compound, symmetry, case, functional, remark, result
rutile magnesium fluoride, -, "substitutional C impurity at the F site (CF), dopant-favourable growth limit, (Δμ_C, Δμ_F) = (0, -5.76) eV with respect to the elements", r2SCAN with HSE06 band edges, not checked against measurements, defect formation energy at the valence band maximum (q = +2) -2.54 eV; defect formation energy at the valence band maximum (q = +1) 1.41 eV; defect formation energy at the valence band maximum (q = 0) 5.63 eV; defect formation energy at the valence band maximum (q = -1) 12.87 eV; defect formation energy at the valence band maximum (q = -2) 22.02 eV; formation energy (EF = Eg/2) 5.63 eV
trigonal tellurium, -, "P interstitial defect (P_i), best-case growth conditions for incorporation, μ_P = 0 eV with the elemental standard state as zero", r2SCAN+rVV10 with HSE06 band edges, an unsure finite-size correction; a lower state may be missing; not checked against measurements, defect formation energy at the valence band maximum (q = +3) 1.60 eV; defect formation energy at the valence band maximum (q = +2) 1.75 eV; defect formation energy at the valence band maximum (q = +1) 1.80 eV; defect formation energy at the valence band maximum (q = 0) 2.15 eV; defect formation energy at the valence band maximum (q = -1) 2.56 eV; formation energy (EF = Eg/2) 2.10 eV
α-Ga2O3, R-3c, "P on O's site, in the growth that favours it most, with chemical potentials relative to the elements of -0.71 eV for P and -3.23 eV for O", r2SCAN with HSE06 band edges, not checked against measurements, defect formation energy at the valence band maximum (q = +3) -4.19 eV; defect formation energy at the valence band maximum (q = +2) -0.65 eV; defect formation energy at the valence band maximum (q = +1) 1.61 eV; defect formation energy at the valence band maximum (q = 0) 5.12 eV; defect formation energy at the valence band maximum (q = -1) 8.24 eV
ordered Ge0.25Si0.75, P-4m2, "Al interstitial defect (Al_i), chemically ordered alloy, growth conditions giving the lowest formation energy, Δμ(Al) = 0 eV with respect to elemental Al", r2SCAN with HSE06 band edges, a lower state may be missing; not checked against measurements, defect formation energy at the valence band maximum (q = +1) 2.25 eV; formation energy (EF = Eg/2) 2.71 eV
rhombohedral YOF, R-3m, "In on Y's site, in the growth that favours it most, with chemical potentials relative to the elements of -0.02 eV for In and -5.3 eV for Y", r2SCAN with HSE06 band edges, not checked against measurements, defect formation energy at the valence band maximum (q = 0) 0.80 eV; defect formation energy at the valence band maximum (q = -1) 5.87 eV; defect formation energy at the valence band maximum (q = -2) 10.81 eV; formation energy (EF = Eg/2) 0.80 eV
gallium phosphide, -, "substitutional Zn impurity at the Ga site (ZnGa), dopant-favourable growth limit, (Δμ_Zn, Δμ_Ga) = (-0.2, -0.65) eV with respect to the elements", r2SCAN with HSE06 band edges, not checked against measurements, defect formation energy at the valence band maximum (q = -1) 0.95 eV; formation energy (EF = Eg/2) -0.17 eV
wurtzite beryllium oxide, -, "substitutional Y impurity at the Be site (YBe), dopant-favourable growth limit, (Δμ_Y, Δμ_Be) = (-0.97, -0.14) eV with respect to the elements", r2SCAN with HSE06 band edges, an unsure finite-size correction; not checked against measurements, defect formation energy at the valence band maximum (q = -3) 33.65 eV; defect formation energy at the valence band maximum (q = -4) 43.79 eV; defect formation energy at the valence band maximum (q = -5) 53.32 eV
4H-silicon carbide, -, "substitutional In impurity at the C site (InC), site 2b, first shell 4 × Si at 1.88 Å on average, in the dopant's best-case growth limit, with In at 0 eV and C at -0.59 eV versus their elemental reference phases", r2SCAN with HSE06 band edges, not converged with the cell's size; the defect may not keep this charge in a larger cell; an unsure finite-size correction; not checked against measurements, defect formation energy at the valence band maximum (q = +5) 5.71 eV